Calculated properties

| Formula | Space group | Theory | Result | experiment |
|---|---|---|---|---|
| monoclinic Cr₂Sr₂BaO₈ | C2 | r²SCAN+U | E above hull 1 meV/atom; density 4.86 g cm⁻³ | - |
| Be4Si2O7(OH)2 | Cmc21 | r²SCAN | E above hull 0.0 meV/atom; cohesive energy per atom 5.89 eV atom⁻¹; density 2.62 g cm⁻³ | density 2.6 g/cm³ (bertrandite, 298 K) |